First-principles data

With r2SCAN+rVV10, we obtain for (Mg, W)-codoped t-ZrO2 (P42/nmc) with dopants on 6.25% and 6.25% of cation sites, respectively (stress-free, one quasi-random Zr28Mg2W2O64 cell) (remark: the tetragonal cell is distorted, and is tetragonal only on average) a mean Bader net atomic charge on magnesium of 1.77 e, a mean Bader net atomic charge on zirconium of 2.69 e, a mean Bader net atomic charge on tungsten of 3.14 e and a mean Bader net atomic charge on oxygen of -1.33 e.
Calculations on Mg:HfO2, tetragonal P42/nmc, 3.12% cation-site substitution with 1.56% compensating and 3.12% additional uncompensated O-site vacancies (stress-free, one quasi-random Hf31MgO61 cell) with r2SCAN+rVV10 (remark: the tetragonal cell is distorted, and is tetragonal only on average; the atoms moved further after the cell was relaxed, which leaves some stress) yield a mean Bader net atomic charge on magnesium of 1.77 e, a mean Bader net atomic charge on hafnium of 2.65 e and a mean Bader net atomic charge on oxygen of -1.38 e.